optB88-vdW run on tantalum niobium carbide Ta₃Nb₂C₅ [Cm], [001] axis strained by +1.5%, remaining dimensions unchanged finished: density of states N(E) averaged over approximately EF ± 0.2 eV = 0.813 states/eV per atom
PBE+D3(BJ) run on Zr₂Se₃Te [P3m1] finished: density of states N(E) averaged over approximately EF ± 0.2 eV = 0.351 states/eV per atom